Calculated properties

[DFT (r2SCAN)] (110)-oriented orthorhombic HfMoO4 surface (space group Cmmm): γ_surf = 1.39 J m-2
[DFT (r2SCAN)] (20-21)-oriented hexagonal Tb2NiSi3 surface (space group P6/mmm), spin-paired calculation: γ_surf = 1.41 J m-2
[an optimally tuned hybrid with spin-orbit coupling] YInSe2 (space group R-3m): theoretical Eg = 1.38 eV
[DFT (r2SCAN)] tetragonal SrNi2Sb2 (space group I4/mmm): formation enthalpy = -0.56 eV atom⁻¹